crystal & space group & system & experiment & theory & remark & result \\
\hline
Au$_8$ZnAl$_2$ & P$\bar{1}$, triclinic & (100) facet, 9.0 Å thick film & - & HSE06 & doubtful: it includes the strain energy of another functional's geometry & E$_{surf}$ 0.95 J/m^2 \\
β-TaNO & P2$_1$/c, monoclinic & substitutional phosphorus on the nitrogen site (P$_{N}$), 4.17% P substitution & undoped TaNO (P21/c): band gap 2.4 eV (powder, metal-loaded photocatalyst) & r²SCAN & doubtful: the cell isn't fully relaxed & computed largest gap near E$_F$ 1.656 eV; computed HOMO-LUMO energy gap ΔE$_{HL}$ 1.656 eV \\